First-principles data

Formula & System & Method & Remark & Result \\
\hline
SiO₂(101) (α-cristobalite) with a surface hydroxyl density of 4.9 nm⁻² in the form of single silanols & 1.63 nm² cell & r2SCAN+rVV10 & - & HOMO level of the slab relative to vacuum -8.30 eV; conduction band edge position of the slab vs. vacuum -1.58 eV \\
Si(100)-(2×1), with one H on each dimer atom & etch step (*Si)2(*SiH)Si(NH2) + HF(g) → (*Si)2SiF(NH2) + *SiH2 (HF breaking the Si-Si dimer bond), 1.18 nm² cell & r2SCAN+rVV10 & its k-points omit Γ, so the gap may be too wide & E_HOMO − E_vac of the slab before reaction -4.96 eV; lowest unoccupied level of the slab relative to the vacuum level before reaction -3.28 eV \\
amorphous Si₃N₄ functionalized with NH₂ (4.3/nm²) and NH (4.3/nm²) & etch step (*N)3SiF + HF(g) + H2O(g) → (*N)2SiF2 + *NH + H2O(g) (HF breaking the Si-N back bond, with H2O as the proton's relay), at the Si that starts bonded to F at 1.61, N at 1.74, N at 1.74 and N at 1.75 Å, whose 1.74 Å bond breaks, 1.16 nm² cell & r2SCAN+rVV10 & its edge-sharing tetrahedra may be unusually reactive; one patch of a glass that a learned potential made; one site of one small amorphous model; the surface is metastable, as it has a lower form & vacuum-referenced energy of the slab's highest occupied state after reaction and desorption of any volatile product -4.90 eV; slab LUMO energy vs. vacuum after reaction, with any gas-phase product removed -0.88 eV; Δμ_⊥ per cell (outward positive, post-step minus pre-step surface, any gas product gone) -0.14 e Å \\